Simulation summary

When ordered Si0.125Ge0.875 (space group P-4m2) (under uniaxial strain of +1.5% in the [001] direction) is calculated with Tersoff (force field), the volume is 22.4 Å³/atom.